Simulation summary

According to PBEsol + Landauer transport, N at the (114)[11̄0] Σ9 STGB of bcc Mo (interstitial, 1.19 solute atoms per nm²) (remark: the same calculation in r2SCAN missed its lab check on pure metals' clean boundaries) has a change in specific resistance relative to the clean grain boundary of 0.004 fΩ m², a RA product of 0.845 fΩ m², a mean electron reflection probability of 51.8 % and an areal Landauer conductance of 0.6124 ×10¹⁵ S/m².
According to HSE06 on r2SCAN geometries, an O atom (bonded to 1 In, 1 Ga and 1 Zn at 1.87 to 2.11 Å) in amorphous InGaZnO4 of low density (5.53 g/cm³) (defect-free, quenched sample 4) (remark: such values missed their lab check; a learned potential made the glass) has a ¹⁷O C_Q of 5.41 MHz.
At the r2SCAN+rVV10 level, a free-standing (011) slab of monoclinic (P21/c) HfO₂ with 8 cation layers (1×2 cell, bare) (remark: not checked against measurements) shows a surface energy per unit area (mean of both faces) of 1.98 J m-2, a ΔE vs. bulk monoclinic (P21/c) of 576.8 meV per cation and an absolute difference in E_vac between the top and bottom surfaces of 0.00 eV.
At the r2SCAN + a Boltzmann size-effect model level, Cu₅Ca (P6/mmm, no. 191) ((10-10) top surface, current along [0001], single crystal with fully diffuse surfaces) (remark: not checked against measurements; its bulk resistivity comes from a calculation that missed its lab check) shows a square-wire resistivity at 295 K and 5 nm linewidth of 14.2 micro-ohm cm, a square-wire resistivity at 295 K and 10 nm linewidth of 8.82 micro-ohm cm and a square-wire resistivity at 295 K and 20 nm linewidth of 6.19 micro-ohm cm.
According to r²SCAN, hydrogen interstitial (H_i) in a-In-Ga-Zn-O with In:Ga:Zn = 5:1:3 (charge -1, as a hydroxyl whose O is bonded to Ga at 1.95 Å, Zn at 1.96 Å, In at 2.43 Å, with the next O 1.38 Å from H) (remark: a learned potential made the glass; this method's wavenumbers just missed their lab check) has a harmonic O–H stretch wavenumber of 1649 1/cm, a r(O–H) of 1.082 Å and a net Bader charge of H of 0.62 e.
According to RPBE, a near-interface N dangling bond back-bonded to two Si for Si₃N₄ on polar GaN faces (2.7 Å into the amorphous Si3N4 from interface 1, the Ga face, (0001), of GaN against Si3N4, total charge 0, reaction: N-H + H′2 → N-H′ + HH′) (remark: one path at one site in one model; the bonds that change differ from those named; more than one step, with one saddle converged; not checked against measurements) has an Ea,fwd of 0.17 eV and a reverse barrier of 1.28 eV.
According to HSE06-D3(BJ)//r2SCAN+rVV10, the reaction SnH4(g) + H* → SnH3* + H2(g) (exchange with a surface group; the two bonds swap partners) at a surface Ge atom on Ge(110)-H surface (1.36 nm² cell) (remark: not checked against measurements; other bonds change too; the product isn't quite the equation's) has an energy of the separated products relative to the separated reactants of 0.21 eV, a product-complex energy relative to the separated reactants (products adsorbed, not yet desorbed) of 0.15 eV and a desorption energy E_des (gaseous product) of 0.06 eV.
According to r2SCAN-D4//ωB97X-D3(BJ), the gas-phase dissociative ionization e⁻ + MoH(CO)4 → Mo(CO)4 + H⁺ + 2 e⁻ (remark: not checked against measurements) has an Eth (thermochemical, 0 K) of 15.27 eV.
According to r2SCAN-D4//ωB97X-D3(BJ), the gas-phase dissociative ionization e⁻ + AlMe2Ph → AlMePh + CH3⁺ + 2 e⁻ (remark: not checked against measurements) has an Eth (thermochemical, 0 K) of 13.45 eV.
At the r2SCAN on r2SCAN+rVV10 geometries level, one HF molecule in Si₃₂P₄O₇₄ model of phosphosilicate glass with one phosphorus atom per eight silicon atoms (at one cell's bottleneck, centred 2.12 Å from the nearest atom of the undisturbed glass, closest contact H to O 1.96 Å) (remark: not checked against measurements; the glass is a bond-switching model; a lower path may be missing) shows an activation energy of permeability (peak of the lowest-barrier path across the glass, gas-phase reference) of 0.07 eV and an overall diffusion barrier along the optimal minimum-energy path (MEP) through the glass, referenced to the lowest-energy site of 0.71 eV.
According to ωB97M-V//r2SCAN+rVV10, the reaction SnH4(g) + H* → SnH3* + H2(g) (exchange with a surface group; the molecule's Sn atom gives one of its own H atoms to the leaving group, and takes the surface's) at a surface Si atom on Si(110)-H surface (1.25 nm² cell) (remark: not checked against measurements) has a binding energy before reaction (negative if bound) of -0.23 eV, an energy of the separated products relative to the separated reactants of -0.39 eV, a product-complex energy relative to the separated reactants (products adsorbed, not yet desorbed) of -0.44 eV and a desorption energy E_des (gaseous product) of 0.05 eV.
According to r2SCAN+rVV10, monoclinic P21/c HfO₂ with 6.25% cation-site In doping and 1.56% of O sites vacant for charge compensation (stress-free, one quasi-random Hf30In2O63 cell) (remark: not checked against measurements) has a bulk modulus (Voigt–Reuss–Hill average) of 193 GPa and an arithmetic mean of the Voigt and Reuss shear moduli of 99 GPa.
At the rev-vdW-DF2 level, Mo(N(CH3)2)4 adsorbed on Mo/N-terminated β-Mo2N(001) shows a shortest bond from adsorbate Mo to surface Mo of 2.72 Å, a closest N(ads)–Mo(surf) contact of 2.17 Å, a d_max(Mo-N) within the adsorbate of 2.24 Å and a d_max(C-N) within the adsorbate of 1.47 Å.
According to optB88-vdW//rev-vdW-DF2, the (110) surface of CoSi (P213) (outer planes as cut: Co/CoSi/Si/Si at depths of 0.0/0.7/1.2/1.6 Å) (remark: not checked against measurements) has a surface energy per unit area of 2.53 J m-2.
According to r2SCAN+rVV10, a free-standing (1̄01) slab of monoclinic (P21/c) ZrO₂ with 4 cation layers (bare) (remark: not checked against measurements; the film left that phase as it relaxed, and what it became depends on the search) has a layer-averaged cation Bader charge (cation layer 1 from the surface, mean of top and bottom) of 2.60 e and a layer-averaged cation Bader charge (cation layer 2 from the surface, mean of top and bottom) of 2.66 e.
According to B3LYP-D4/C-PCM, F⁻-mediated aqueous Si–N bond hydrolysis in the Si(OH)₃-NH₂ cluster model of SiN_x (3 further explicit waters, etchant at 1 mol/L, associative path) (remark: this method missed its lab check; a lower path may exist; ωB97M-V's Si-N barriers are far below those from measured etch rates) has a Gibbs free energy increase at 25 °C between the two points that define the ωB97M-V barrier of 59.1 kJ mol⁻¹.
At the LAK + Landauer transport level, the asymmetric 82° grain boundary (2 -1 -3)/(-3 1 -16) in Os2Al3-type Ru2Al3 (remark: the same calculation in r2SCAN missed its lab check on pure metals' clean boundaries; a form of nearly equal energy has another resistance) shows a RA product of 3.79 fΩ m², a mean probability of electron backscattering into the (2 1̄ 3̄) grain for incidence from that grain of 66.6 %, a mean probability of electron backscattering into the (3̄ 1 1̄6) grain for incidence from that grain of 58.9 % and an areal Landauer conductance of 0.1654 ×10¹⁵ S/m².
According to rev-vdW-DF2, the band of the O-H stretch of weakly hydrogen-bonded OH bonded to Si (2 modes per cell) at the reacting site before the step O-H* + O-HfCl3* → (O)2HfCl2* + HCl (earlier: HfCl4 binds at O-H and loses Cl as HCl) on amorphous SiO₂ with 4.1 OH/nm² (1.5 nm² cell) (remark: not checked against measurements; one small patch, and a learned potential made the glass) has an infrared intensity per cell for polarization perpendicular to the surface of 220 km/mol.
At the DD-RSH-CAM level, Nb on Si's site in β-Si3N4 (P63/m) (remark: less sure for a partly filled d or f shell; an unsure finite-size correction; the carriers may be the host's own; a charge may not be stable; this method missed its lab check) shows a (-4/-5) transition level above the valence band of 6.49 eV and a (-4/-5) transition level below the conduction band of 0.39 eV.
At the ωB97M-V/SMD//B3LYP-D4 level, the first transition state in the aqueous cleavage of the Hf-N bond of Hf(NH2)3-NHHf(NH2)3 (a cluster model of a nitrogen-rich nitride of Hf) by HF with H3O⁺ (3 further explicit waters, etchant at 1 mol/L, its parts already together, a path on which the metal first binds the new group; at this point: Hf-F forms) shows a WBI of the Hf–N bond to the leaving group of 0.54, an IAO net charge q(Hf) of the central atom of 1.72 e, an IAO charge on the leaving N of -0.95 e and a Wiberg bond index (WBI) for the incipient Hf–F bond of 0.09.
According to rev-vdW-DF2, the reaction Ru(C2H5)Cp(CO)2* + H* → RuCp(CO)2* + C2H6* on Ru(10-15) (remark: this method missed its lab check; a much lower path may exist) has an Ea relative to separately adsorbed reactants of 2.14 eV.
According to optB88-vdW//rev-vdW-DF2, surface-bound Al(CH₃CH(CH₂)CH₃)3 on Al₃Ta(110) with aluminum termination (remark: the same calculation in rev-vdW-DF2 missed its lab check on binding energies; some starts fell apart, so it may be short-lived) has an adsorption free energy in the harmonic approximation at 200 °C and 10 Pa of 0.23 eV, an adsorption free energy in the harmonic approximation at 300 °C and 10 Pa of 0.53 eV and an adsorption free energy in the harmonic approximation at 400 °C and 10 Pa of 0.83 eV.
At the r2SCAN+rVV10 level, a surface Si atom (bonded to H, Si and Ge, and to F of the adsorbate; level with the adsorbate-free surface's top heavy atom) beside reacted NF3 (split into F2N (on Ge) and F (on Si)) on Si₀.₅Ge₀.₅(100)-(2×1) with the dangling bond of every dimer atom saturated by one H (coverage 0.82 per nm²) (remark: one random arrangement of the alloy; other products may be lower) shows a Si–H bond length of 1.49 Å, a d(Si–Si) of 2.35 Å, a Si–Ge bond length of 2.38 Å and a Si–F bond length to the adsorbate of 1.61 Å.
At the PBEsol level, perovskite SrTiO3 ((111) film at -1% biaxial strain, space group P1, pseudocubic axes a ≤ b ≤ c, single domain at 0 K and fixed strain) (remark: the same calculation in r2SCAN+rVV10 missed its lab check; functionals disagree on whether it's polar; the soft mode is very sensitive to the pseudopotentials; seems to include a switch that may be irreversible; the cell is polar, so this may be a frozen ferroelectric's response; its symmetry isn't settled; omits the quantum motion that keeps real SrTiO3 non-polar) shows a secant permittivity along the film normal between ±1 MV/cm of 282, an out-of-plane ΔP at 1 MV/cm (stiffer polarity) of 17.49 μC/cm² and a dielectric energy storage density under 1 MV/cm perpendicular to the film for the stiffer field sign of 6.13 J/cm³.